Computed values

Ca3Cd2As2Se2 (space group Pnnm) was studied in r²SCAN, where its electronic permittivity by r2SCAN equals 7.44.